Relaxed structures from a DFT study of the reaction O-Ti(C5H5)(NMe2)2* + NH3 → O-Ti(C5H5)(NH2)(NMe2)* + HNMe2 (co-reactant's ligand exchange; following O-H* + TiCp(NMe2)3 → O-Ti(C5H5)(NMe2)2* + HNMe2; the grafted Ti is bonded to one O of the surface) on α-cristobalite SiO2(101) with 4.9 single silanols per nm²

They can include metastable forms, forms that only their symmetry keeps from distorting, and reference structures, such as a clean host or a free molecule. Many lattices were held, and may come from another functional. Learned potentials proposed many of the starting structures, and made any amorphous part.

A slab (9 C, 35 H, 3 N, 64 O, 32 Si and 1 Ti atoms), relaxed in r2SCAN+rVV10 with the first 40 atoms held:
144
Lattice="12.8567 0 0 -2.0524 12.6918 0 0 0 27.5" pbc="T T F"
H 7.08 2.814 6
H 3.353 5.987 6
H -0.375 9.16 6
H 8.755 12.333 6
H 1.73 0.184 6.474
H 10.859 3.357 6.474
H 7.132 6.53 6.474
H 3.405 9.703 6.474
O 5.86 1.102 7.332
O 2.133 4.275 7.332
O 11.262 7.448 7.332
O 7.535 10.621 7.332
Si 6.589 2.542 7.355
Si 2.862 5.715 7.355
Si -0.866 8.888 7.355
Si 8.264 12.061 7.355
Si 2.254 0.294 7.843
O 9.266 0.518 7.774
Si 11.383 3.467 7.843
O 5.539 3.691 7.774
Si 7.656 6.64 7.843
O 1.812 6.864 7.774
Si 3.929 9.813 7.843
O 10.942 10.037 7.774
O 0 2.816 7.898
O 9.129 5.989 7.898
O 5.402 9.162 7.898
O 1.675 12.335 7.898
Si 5.232 0.017 8.345
O 2.383 1.84 8.29
Si 1.505 3.19 8.345
O 11.512 5.013 8.29
Si 10.634 6.363 8.345
O 7.785 8.186 8.29
Si 6.907 9.536 8.345
O 4.058 11.358 8.29
O 7.806 2.577 8.414
O 4.078 5.75 8.414
O 0.351 8.923 8.414
O 9.48 12.096 8.414
Si 1.647 8.066 8.85
Si 10.783 11.241 8.843
Si 9.107 1.717 8.859
O 10.409 2.675 8.868
Si 5.376 4.894 8.865
O 6.684 5.843 8.868
O 2.955 9.015 8.868
O -0.774 12.2 8.868
O 5.202 0.653 9.835
O 1.527 3.87 9.801
O 10.635 6.998 9.83
O 7.011 10.139 9.828
O 1.397 7.5 10.342
O 10.614 10.655 10.339
O 8.931 1.14 10.36
O 5.172 4.369 10.386
O 0.1 2.173 11.195
Si 0.856 3.606 11.232
O 5.491 8.51 11.247
Si 4.615 0.389 11.319
O 9.222 5.339 11.298
Si 9.99 6.766 11.289
Si 6.312 9.909 11.255
O 1.779 11.665 11.323
O 5.319 11.157 11.471
O -0.186 4.784 11.587
O 8.98 7.975 11.644
O 3.601 1.579 11.752
Si 9.398 1.335 11.903
Si 5.644 4.563 11.931
Si 1.926 7.677 11.86
Si -1.749 10.881 11.858
O 3.398 7.038 11.993
O 10.896 0.767 12.143
O 7.115 3.942 12.144
O -0.296 10.252 12.161
O -1.628 12.454 12.232
Si 12.444 1.144 12.342
O 9.474 2.9 12.291
O 2.03 3.641 12.334
O 2.055 9.221 12.307
O 5.835 0.394 12.376
Si 8.663 4.293 12.413
O 5.746 6.115 12.378
O 11.177 6.805 12.39
Si 4.903 7.496 12.376
O 7.436 9.919 12.419
Si 1.265 10.629 12.468
Si -0.387 5.906 12.741
Si 5.078 12.169 12.713
Si 3.318 2.782 12.799
O 0.907 6.874 12.839
Si 8.793 9.115 12.788
O 10.045 10.143 12.829
O 8.394 0.496 12.853
O 4.609 3.749 12.886
O -0.138 1.821 13.805
O 5.022 8.191 13.836
O 8.837 4.939 13.893
H 4.961 9.162 13.892
O 1.503 11.265 13.914
H 0.802 1.975 14.021
O 4.854 11.224 14.001
O 2.768 2.235 14.237
H 9.743 5.09 14.194
O -0.733 5.185 14.16
H -0.426 4.279 14.282
O 8.73 8.483 14.278
H 8.084 7.786 14.432
H -0.969 10.429 14.547
H -0.941 12.046 14.476
H 4.856 0.826 14.556
H 4.14 11.452 14.694
H 3.241 1.644 14.84
H 1.471 8.266 14.843
N -0.803 11.26 15.108
H 6.459 1.014 15.235
C 5.423 0.736 15.483
C 1.462 8.806 15.778
H -1.546 11.299 15.8
Ti 1.407 11.259 15.826
H 0.93 0.788 15.888
N 3.3 12.055 15.972
H 3.614 9.165 16.149
H 5.057 1.467 16.218
H -0.706 8.944 16.242
H 5.349 12.15 16.442
C 0.316 9.176 16.512
C 2.589 9.284 16.473
N 2.771 0.179 16.779
C 1.443 0.768 16.846
C 4.402 11.849 16.907
H 1.515 1.812 17.183
H 4.503 10.803 17.193
H 0.791 0.251 17.575
C 2.135 9.947 17.645
C 0.727 9.89 17.662
H 4.298 12.447 17.828
C 3.437 0.516 18.031
H 4.447 0.12 18.07
H 3.488 1.606 18.172
H 0.081 10.318 18.416
H 2.75 10.427 18.39
H 2.883 0.111 18.896

A slab (9 C, 35 H, 3 N, 64 O, 32 Si and 1 Ti atoms), relaxed in r2SCAN+rVV10 with the first 40 atoms held:
144
Lattice="12.8567 0 0 -2.0524 12.6918 0 0 0 27.5" pbc="T T F"
H 7.08 2.814 6
H 3.353 5.987 6
H -0.375 9.16 6
H 8.755 12.333 6
H 1.73 0.184 6.474
H 10.859 3.357 6.474
H 7.132 6.53 6.474
H 3.405 9.703 6.474
O 5.86 1.102 7.332
O 2.133 4.275 7.332
O 11.262 7.448 7.332
O 7.535 10.621 7.332
Si 6.589 2.542 7.355
Si 2.862 5.715 7.355
Si -0.866 8.888 7.355
Si 8.264 12.061 7.355
Si 2.254 0.294 7.843
O 9.266 0.518 7.774
Si 11.383 3.467 7.843
O 5.539 3.691 7.774
Si 7.656 6.64 7.843
O 1.812 6.864 7.774
Si 3.929 9.813 7.843
O 10.942 10.037 7.774
O 0 2.816 7.898
O 9.129 5.989 7.898
O 5.402 9.162 7.898
O 1.675 12.335 7.898
Si 5.232 0.017 8.345
O 2.383 1.84 8.29
Si 1.505 3.19 8.345
O 11.512 5.013 8.29
Si 10.634 6.363 8.345
O 7.785 8.186 8.29
Si 6.907 9.536 8.345
O 4.058 11.358 8.29
O 7.806 2.577 8.414
O 4.078 5.75 8.414
O 0.351 8.923 8.414
O 9.48 12.096 8.414
Si 1.647 8.064 8.847
Si 10.786 11.241 8.841
Si 9.107 1.72 8.856
O 10.407 2.678 8.865
Si 5.372 4.89 8.872
O 6.681 5.842 8.865
O 2.954 9.015 8.869
O -0.775 12.201 8.866
O 5.221 0.661 9.828
O 1.538 3.893 9.786
O 10.624 6.993 9.835
O 6.989 10.133 9.833
O 1.389 7.497 10.338
O 10.647 10.636 10.337
O 8.941 1.147 10.36
O 5.155 4.364 10.39
O 0.038 2.252 11.154
Si 0.854 3.658 11.215
Si 4.575 0.456 11.295
O 9.121 5.407 11.304
Si 9.955 6.796 11.288
O 5.456 8.534 11.285
Si 6.285 9.927 11.262
O 1.742 11.718 11.293
O -0.182 4.86 11.531
O 5.301 11.189 11.469
O 8.992 8.05 11.627
O 3.569 1.653 11.659
Si 9.381 1.394 11.901
Si 1.893 7.695 11.858
Si 11.083 10.944 11.858
Si 5.569 4.54 11.955
O 3.359 7.063 12.028
O -1.676 12.53 12.147
O 10.872 0.848 12.205
O 7.055 3.941 12.179
Si 12.429 1.232 12.322
O 9.437 2.966 12.256
O 1.996 3.675 12.337
O 2.019 9.255 12.259
O -0.318 10.368 12.278
O 5.781 0.421 12.38
Si 8.594 4.336 12.412
O 5.695 6.106 12.377
O 11.124 6.794 12.411
Si 4.874 7.495 12.396
O 7.407 9.951 12.428
Si 1.275 10.674 12.436
Si -0.408 5.924 12.727
Si 5.049 12.23 12.68
O 8.354 0.561 12.839
O 0.85 6.943 12.85
Si 8.783 9.171 12.784
O 10.007 10.233 12.834
Si 3.237 2.735 12.86
O 4.539 3.739 12.909
O -0.074 1.919 13.766
H 0.896 2.08 13.911
O 8.791 4.965 13.902
O 5.006 8.173 13.87
H 4.982 9.142 13.922
O 1.662 11.285 13.883
O 4.857 11.302 14.004
O -0.703 5.15 14.131
H -0.722 11.681 14.115
O 2.765 2.034 14.2
H -0.422 4.226 14.177
H 9.704 5.126 14.175
O 8.725 8.521 14.267
H 1.931 0.505 14.437
H 8.116 7.787 14.397
H 4.098 11.508 14.594
H 4.77 1.203 14.794
H 0.939 8.708 14.872
N -0.452 12.302 14.867
H 6.509 0.988 15.066
H -1.285 12.496 15.409
C 5.52 0.919 15.538
Ti 1.404 11.608 15.702
C 0.953 9.277 15.792
H -1.164 9.903 16.012
N 3.229 12.264 16.059
H 3.222 1.535 16.19
H 0.999 1.636 16.19
H 5.51 1.671 16.344
H 3.101 9.224 16.347
C -0.151 9.913 16.391
H 5.277 12.003 16.437
C 2.097 9.556 16.574
N 2.853 0.89 16.904
C 4.314 11.894 16.953
C 1.464 1.343 17.128
H 4.234 10.86 17.286
H 0.879 0.554 17.609
C 0.305 10.581 17.556
C 1.69 10.351 17.678
H 1.454 2.22 17.784
H 4.357 12.543 17.844
H 4.613 0.701 18.064
C 3.589 1.043 18.169
H -0.304 11.17 18.227
H 3.584 2.087 18.503
H 2.33 10.741 18.456
H 3.098 0.44 18.937

A slab (9 C, 35 H, 3 N, 64 O, 32 Si and 1 Ti atoms), relaxed in r2SCAN+rVV10 with the first 40 atoms held:
144
Lattice="12.8567 0 0 -2.0524 12.6918 0 0 0 27.5" pbc="T T F"
H 7.08 2.814 6
H 3.353 5.987 6
H -0.375 9.16 6
H 8.755 12.333 6
H 1.73 0.184 6.474
H 10.859 3.357 6.474
H 7.132 6.53 6.474
H 3.405 9.703 6.474
O 5.86 1.102 7.332
O 2.133 4.275 7.332
O 11.262 7.448 7.332
O 7.535 10.621 7.332
Si 6.589 2.542 7.355
Si 2.862 5.715 7.355
Si -0.866 8.888 7.355
Si 8.264 12.061 7.355
Si 2.254 0.294 7.843
O 9.266 0.518 7.774
Si 11.383 3.467 7.843
O 5.539 3.691 7.774
Si 7.656 6.64 7.843
O 1.812 6.864 7.774
Si 3.929 9.813 7.843
O 10.942 10.037 7.774
O 0 2.816 7.898
O 9.129 5.989 7.898
O 5.402 9.162 7.898
O 1.675 12.335 7.898
Si 5.232 0.017 8.345
O 2.383 1.84 8.29
Si 1.505 3.19 8.345
O 11.512 5.013 8.29
Si 10.634 6.363 8.345
O 7.785 8.186 8.29
Si 6.907 9.536 8.345
O 4.058 11.358 8.29
O 7.806 2.577 8.414
O 4.078 5.75 8.414
O 0.351 8.923 8.414
O 9.48 12.096 8.414
Si 1.647 8.065 8.849
Si 10.782 11.24 8.846
Si 9.102 1.718 8.854
O 10.409 2.669 8.868
Si 5.379 4.895 8.856
O 6.683 5.848 8.865
O 2.954 9.015 8.868
O -0.774 12.197 8.867
O 5.226 0.657 9.834
O 1.555 3.823 9.826
O 10.639 6.996 9.832
O 6.999 10.148 9.827
O 8.874 1.14 10.346
O 1.405 7.484 10.336
O 10.603 10.653 10.342
O 5.189 4.356 10.367
O 0.07 2.155 11.2
O 5.487 8.52 11.249
Si 4.609 0.395 11.304
Si 0.888 3.556 11.265
O 9.252 5.318 11.298
Si 10.013 6.748 11.297
Si 6.315 9.912 11.259
O 1.791 11.657 11.267
O 5.315 11.152 11.504
O -0.134 4.763 11.595
O 3.59 1.58 11.717
O 8.997 7.948 11.669
Si 9.378 1.316 11.875
Si 5.67 4.558 11.903
Si 1.944 7.656 11.85
Si -1.752 10.864 11.862
O 10.862 0.697 12.032
O 3.417 7.019 11.984
O 7.138 3.925 12.119
O -0.284 10.25 12.122
O -1.646 12.439 12.243
Si 12.389 1.11 12.314
O 9.498 2.874 12.28
O 5.792 6.116 12.332
O 2.071 9.209 12.274
O 5.803 0.391 12.397
O 2.021 3.541 12.411
Si 8.685 4.268 12.404
O 11.207 6.774 12.391
Si 4.923 7.477 12.36
O 7.448 9.908 12.413
Si 1.277 10.615 12.401
Si -0.352 5.879 12.746
Si 5.058 12.189 12.717
Si 3.377 2.747 12.835
O 4.619 3.78 12.846
O 0.93 6.868 12.843
Si 8.801 9.099 12.799
O 10.058 10.119 12.84
O 8.378 0.502 12.856
O 12.562 1.796 13.788
O 5.045 8.139 13.84
O 1.555 11.26 13.842
O 8.851 4.901 13.892
H 4.978 9.104 13.918
O 4.832 11.276 14.042
H -0.631 12.283 14.145
H -0.395 4.232 14.245
H 9.756 5.063 14.192
O -0.682 5.15 14.165
H 0.481 1.476 14.279
O 3.221 2.173 14.332
O 8.71 8.487 14.295
H 8.054 7.799 14.445
H 0.258 8.793 14.356
H 2.638 1.38 14.535
H 4.013 11.404 14.574
N -0.289 12.67 15.022
H 4.854 1.057 15.36
C 0.355 9.191 15.356
H 0.957 0.011 15.641
H 6.535 0.58 15.598
H -1.636 10.111 15.693
Ti 1.184 11.409 15.68
H 2.448 8.666 15.877
C 5.526 0.508 16.027
C -0.645 9.888 16.064
C 1.508 9.116 16.169
N 3.067 11.806 16.183
H 5.056 11.207 16.524
H 1.268 1.61 16.841
H 5.573 1.033 16.999
H 3.483 1.11 17.015
H 3.841 10.03 17.031
C 4.06 11.096 16.974
C -0.114 10.237 17.326
C 1.216 9.761 17.394
N 2.891 0.422 17.476
C 1.605 1.088 17.734
H 0.855 0.348 18.028
H 4.137 11.488 18.002
H -0.633 10.784 18.1
H 1.892 9.884 18.228
H 1.696 1.821 18.545
H 2.438 12.304 18.577
C 3.524 0.077 18.755
H 0.838 12.059 19.291
H 3.657 0.961 19.392

A slab (9 C, 35 H, 3 N, 64 O, 32 Si and 1 Ti atoms), relaxed in r2SCAN+rVV10 with the first 40 atoms held:
144
Lattice="12.8567 0 0 -2.0524 12.6918 0 0 0 27.5" pbc="T T F"
H 7.08 2.814 6
H 3.353 5.987 6
H -0.375 9.16 6
H 8.755 12.333 6
H 1.73 0.184 6.474
H 10.859 3.357 6.474
H 7.132 6.53 6.474
H 3.405 9.703 6.474
O 5.86 1.102 7.332
O 2.133 4.275 7.332
O 11.262 7.448 7.332
O 7.535 10.621 7.332
Si 6.589 2.542 7.355
Si 2.862 5.715 7.355
Si -0.866 8.888 7.355
Si 8.264 12.061 7.355
Si 2.254 0.294 7.843
O 9.266 0.518 7.774
Si 11.383 3.467 7.843
O 5.539 3.691 7.774
Si 7.656 6.64 7.843
O 1.812 6.864 7.774
Si 3.929 9.813 7.843
O 10.942 10.037 7.774
O 0 2.816 7.898
O 9.129 5.989 7.898
O 5.402 9.162 7.898
O 1.675 12.335 7.898
Si 5.232 0.017 8.345
O 2.383 1.84 8.29
Si 1.505 3.19 8.345
O 11.512 5.013 8.29
Si 10.634 6.363 8.345
O 7.785 8.186 8.29
Si 6.907 9.536 8.345
O 4.058 11.358 8.29
O 7.806 2.577 8.414
O 4.078 5.75 8.414
O 0.351 8.923 8.414
O 9.48 12.096 8.414
Si 5.383 4.897 8.844
Si 1.65 8.066 8.849
Si 9.108 1.72 8.853
O 10.408 2.677 8.865
O 6.681 5.855 8.862
O 2.953 9.02 8.865
Si 10.778 11.237 8.853
O -0.774 12.191 8.867
O 1.536 3.823 9.832
O 10.673 7.013 9.817
O 6.929 10.202 9.813
O 5.198 0.586 9.86
O 5.231 4.324 10.344
O 1.453 7.462 10.333
O 10.55 10.651 10.339
O 8.927 1.161 10.36
O 0.101 2.142 11.241
O 9.182 5.358 11.209
Si 9.981 6.768 11.243
O 5.399 8.6 11.203
Si 6.239 9.984 11.249
Si 0.871 3.568 11.278
Si 4.585 0.453 11.355
O 1.701 11.773 11.526
O 3.646 1.74 11.635
O -0.166 4.77 11.603
O 8.952 7.969 11.554
O 5.261 11.218 11.594
Si 9.421 1.395 11.886
Si 5.685 4.619 11.867
Si 1.925 7.704 11.861
Si 11.057 10.829 11.868
O 10.883 0.768 12.134
O 3.399 7.086 12.117
O -0.344 10.181 12.059
O 9.531 2.966 12.249
O 7.133 3.971 12.202
O 5.838 6.199 12.171
O 2.049 9.267 12.216
Si 4.933 7.529 12.331
O -1.672 12.395 12.254
O 5.811 0.507 12.415
Si 12.44 1.099 12.375
O 1.993 3.588 12.441
Si 8.695 4.337 12.374
O 11.131 6.77 12.382
O 7.398 9.948 12.376
Si 1.162 10.6 12.521
Si -0.394 5.915 12.726
Si 8.712 9.073 12.714
Si 3.389 2.842 12.804
O 4.593 3.933 12.824
O 0.875 6.913 12.814
O 9.988 10.059 12.822
Si 5.07 12.322 12.767
O 8.373 0.652 12.863
O -0.193 1.768 13.847
O 8.952 5.038 13.829
O 5.131 8.202 13.804
H 9.871 5.013 14.139
H 6.044 8.253 14.124
O 8.357 8.312 14.114
O 1.257 11.002 14.06
H 0.7 1.713 14.212
H 6.332 2.545 14.164
O -0.747 5.226 14.166
H 8.658 7.398 14.203
H 4.635 10.693 14.219
O 4.928 11.612 14.221
O 3.24 2.186 14.267
H -0.316 4.387 14.368
H 2.576 8.216 14.524
H 4.137 2.095 14.704
H 10.419 11.388 14.814
N 5.909 2.244 15.039
H -0.905 12.24 15.095
H 6.378 1.385 15.311
C 2.206 8.47 15.503
C -1.644 11.574 15.547
H 0.254 7.42 15.61
H 6.148 2.947 15.731
H 10.02 9.285 15.716
Ti 0.863 10.458 15.844
H 2.912 12.38 15.891
N -1.027 10.321 15.97
C 0.992 8.057 16.079
H 3.815 9.815 16.271
C 2.868 9.313 16.428
H 10.763 12.105 16.401
C 10.827 9.4 16.45
H 11.25 8.416 16.646
C 2.41 12.645 16.827
H 4.386 1.05 16.861
N 1.098 12.046 16.889
C 0.91 8.632 17.378
H 10.366 9.767 17.383
C 2.075 9.396 17.595
H 3.055 12.329 17.668
H 0.094 8.521 18.077
H -0.569 11.899 18.146
C 0.401 12.397 18.101
H 2.292 0.793 18.162
H 2.299 9.977 18.479
H 0.973 12.106 19

A slab (9 C, 35 H, 3 N, 64 O, 32 Si and 1 Ti atoms), relaxed in r2SCAN+rVV10 with the first 40 atoms held:
144
Lattice="12.8567 0 0 -2.0524 12.6918 0 0 0 27.5" pbc="T T F"
H 7.08 2.814 6
H 3.353 5.987 6
H -0.375 9.16 6
H 8.755 12.333 6
H 1.73 0.184 6.474
H 10.859 3.357 6.474
H 7.132 6.53 6.474
H 3.405 9.703 6.474
O 5.86 1.102 7.332
O 2.133 4.275 7.332
O 11.262 7.448 7.332
O 7.535 10.621 7.332
Si 6.589 2.542 7.355
Si 2.862 5.715 7.355
Si -0.866 8.888 7.355
Si 8.264 12.061 7.355
Si 2.254 0.294 7.843
O 9.266 0.518 7.774
Si 11.383 3.467 7.843
O 5.539 3.691 7.774
Si 7.656 6.64 7.843
O 1.812 6.864 7.774
Si 3.929 9.813 7.843
O 10.942 10.037 7.774
O 0 2.816 7.898
O 9.129 5.989 7.898
O 5.402 9.162 7.898
O 1.675 12.335 7.898
Si 5.232 0.017 8.345
O 2.383 1.84 8.29
Si 1.505 3.19 8.345
O 11.512 5.013 8.29
Si 10.634 6.363 8.345
O 7.785 8.186 8.29
Si 6.907 9.536 8.345
O 4.058 11.358 8.29
O 7.806 2.577 8.414
O 4.078 5.75 8.414
O 0.351 8.923 8.414
O 9.48 12.096 8.414
Si 9.101 1.72 8.846
O 10.409 2.669 8.867
Si 5.379 4.895 8.851
O 6.681 5.85 8.865
Si 1.649 8.067 8.862
O 2.955 9.018 8.865
Si 10.779 11.243 8.857
O -0.768 12.189 8.865
O 1.571 3.81 9.833
O 10.669 7.005 9.823
O 6.954 10.172 9.821
O 5.237 0.563 9.866
O 8.828 1.161 10.332
O 5.199 4.332 10.355
O 1.449 7.524 10.374
O 10.563 10.721 10.37
O 0.138 2.086 11.192
O 9.204 5.305 11.19
O 5.394 8.538 11.179
Si 6.231 9.927 11.232
Si 4.616 0.371 11.343
Si 0.897 3.513 11.267
Si 9.99 6.721 11.251
O 5.248 11.166 11.537
O 1.723 11.69 11.479
O 3.648 1.638 11.616
O -0.152 4.709 11.568
O 8.957 7.914 11.592
Si 9.38 1.347 11.84
O 10.849 0.703 11.923
Si 5.668 4.575 11.885
Si 1.882 7.701 11.928
Si 11.01 10.891 11.918
O -0.39 10.246 12.147
O 7.131 3.955 12.156
O 5.781 6.15 12.241
O 3.37 7.111 12.167
O 9.509 2.906 12.251
Si 4.917 7.509 12.344
Si 12.344 1.142 12.353
O 2.028 3.531 12.43
Si 8.692 4.292 12.355
O 11.142 6.699 12.388
O 1.952 9.241 12.401
O 7.358 9.872 12.391
O -1.746 12.431 12.419
O 5.796 0.409 12.454
Si 1.13 10.633 12.573
Si -0.399 5.813 12.726
Si 8.699 9.036 12.73
Si 5.082 12.234 12.749
O 8.378 0.569 12.837
Si 3.406 2.747 12.767
O 4.601 3.833 12.842
O 0.855 6.83 12.835
O 9.935 10.067 12.813
O 12.352 1.992 13.72
O 8.947 5.009 13.804
O 5.17 8.235 13.792
H -0.583 4.06 14.074
O -0.721 5.024 14.119
H 9.862 4.966 14.123
H 6.089 8.215 14.103
H 4.953 10.46 14.065
O 1.237 11.22 14.066
O 4.966 11.424 14.148
H 3.373 1.036 14.186
O 3.294 2 14.215
H 8.662 7.369 14.219
O 8.391 8.295 14.153
H 0.015 1.713 14.569
H -1.073 10.002 14.643
H 2.147 7.269 14.913
H 2.952 8.838 14.897
H 10.605 11.275 15.008
C -1.628 10.486 15.448
C 2.335 8.174 15.505
H 1.746 2.015 15.625
H 5.136 0.352 15.667
N 0.907 1.479 15.836
H 1.197 0.506 15.943
N 1.084 8.808 15.876
H 10.554 9.73 15.877
Ti 1.08 10.716 15.92
H -0.022 7.021 15.972
H 4.099 10.63 16.146
H 2.923 7.877 16.39
C 2.751 12.368 16.443
N -0.729 11.034 16.458
C 0.223 7.895 16.593
H 0.524 1.791 16.72
C 3.287 11.08 16.692
H -0.706 8.385 16.889
H 10.47 12.034 17.284
H 3.13 0.772 17.412
C 1.7 12.581 17.355
H 0.714 7.515 17.506
C -1.487 11.487 17.604
C 2.579 10.507 17.771
H 2.741 9.523 18.188
H 11.022 10.638 18.211
C 1.592 11.425 18.175
H -0.898 12.145 18.243
H 0.879 11.263 18.97

A slab (9 C, 35 H, 3 N, 64 O, 32 Si and 1 Ti atoms), relaxed in r2SCAN+rVV10 with the first 40 atoms held:
144
Lattice="12.8567 0 0 -2.0524 12.6918 0 0 0 27.5" pbc="T T F"
H 7.08 2.814 6
H 3.353 5.987 6
H -0.375 9.16 6
H 8.755 12.333 6
H 1.73 0.184 6.474
H 10.859 3.357 6.474
H 7.132 6.53 6.474
H 3.405 9.703 6.474
O 5.86 1.102 7.332
O 2.133 4.275 7.332
O 11.262 7.448 7.332
O 7.535 10.621 7.332
Si 6.589 2.542 7.355
Si 2.862 5.715 7.355
Si -0.866 8.888 7.355
Si 8.264 12.061 7.355
Si 2.254 0.294 7.843
O 9.266 0.518 7.774
Si 11.383 3.467 7.843
O 5.539 3.691 7.774
Si 7.656 6.64 7.843
O 1.812 6.864 7.774
Si 3.929 9.813 7.843
O 10.942 10.037 7.774
O 0 2.816 7.898
O 9.129 5.989 7.898
O 5.402 9.162 7.898
O 1.675 12.335 7.898
Si 5.232 0.017 8.345
O 2.383 1.84 8.29
Si 1.505 3.19 8.345
O 11.512 5.013 8.29
Si 10.634 6.363 8.345
O 7.785 8.186 8.29
Si 6.907 9.536 8.345
O 4.058 11.358 8.29
O 7.806 2.577 8.414
O 4.078 5.75 8.414
O 0.351 8.923 8.414
O 9.48 12.096 8.414
Si 9.104 1.721 8.848
Si 5.38 4.893 8.847
Si 1.65 8.062 8.846
O 10.41 2.673 8.867
O 6.68 5.851 8.864
O 2.95 9.021 8.867
Si 10.78 11.241 8.858
O -0.77 12.19 8.866
O 1.561 3.847 9.809
O 10.686 7.02 9.816
O 6.919 10.183 9.828
O 5.207 0.586 9.864
O 8.88 1.159 10.342
O 5.214 4.295 10.337
O 1.45 7.424 10.316
O 10.576 10.712 10.374
O 0.188 2.102 11.195
Si 0.904 3.554 11.244
O 9.243 5.332 11.194
O 5.431 8.567 11.244
Si 10.025 6.749 11.255
Si 6.262 9.957 11.284
Si 4.621 0.42 11.365
O 1.752 11.722 11.502
O -0.18 4.713 11.558
O 9.006 7.947 11.605
O 3.646 1.672 11.69
O 5.292 11.184 11.668
Si 9.442 1.364 11.845
Si 5.728 4.561 11.849
Si 1.941 7.627 11.841
Si 11.068 10.875 11.911
O 10.915 0.725 11.966
O 7.189 3.925 12.107
O 5.866 6.14 12.147
O 3.422 7.027 12.084
O -0.334 10.214 12.109
O 9.586 2.929 12.232
O 2.035 9.193 12.196
Si 12.43 1.128 12.345
Si 8.737 4.297 12.34
Si 4.957 7.463 12.333
O 5.83 0.465 12.441
O 2.059 3.644 12.367
O 11.183 6.736 12.388
O 7.434 9.903 12.4
O -1.66 12.422 12.384
Si 1.207 10.554 12.488
Si -0.37 5.83 12.714
Si 3.411 2.85 12.782
O 4.675 3.851 12.84
O 0.909 6.819 12.802
Si 8.763 9.06 12.758
Si 5.107 12.314 12.824
O 8.442 0.608 12.855
O 10.014 10.082 12.855
O 12.52 1.956 13.737
O 8.962 5 13.799
O 5.11 8.053 13.839
O 1.38 10.949 14.038
H -0.488 4.12 14.123
H 9.875 4.976 14.124
O -0.692 5.07 14.123
H 5.994 8.327 14.116
H 8.658 7.373 14.219
O 8.479 8.322 14.183
O 3.215 2.284 14.286
O 5.008 11.675 14.305
H 2.77 8.118 14.394
H 0.218 1.668 14.518
H 2.327 1.969 14.504
H 4.151 11.446 14.692
H -1.204 10.515 15.014
H 0.156 7.969 15.071
H 3.91 0.367 15.344
C 2.338 8.324 15.357
H 5.565 0.826 15.711
C 0.973 8.249 15.722
Ti 1.552 10.523 15.852
N 1.055 1.408 16.004
C 4.666 0.35 16.127
H 1.55 0.508 16.118
C -1.325 10.799 16.063
H 10.733 11.558 16.101
H 1.63 2.129 16.432
C 3.067 8.771 16.473
H 4.133 8.948 16.481
H 0.21 1.35 16.564
H 11.157 9.919 16.611
N -0.078 11.313 16.609
N 2.894 11.678 16.565
H 4.311 0.971 16.964
H 4.909 12.054 17.035
C 0.867 8.627 17.082
C 2.157 8.962 17.545
C 3.995 11.661 17.502
H -0.047 8.674 17.656
H 4.199 10.655 17.863
C -0.191 11.598 18.023
H -1 12.32 18.223
H 0.743 12.02 18.402
H 3.771 12.298 18.371
H 2.397 9.326 18.535
H -0.424 10.698 18.618
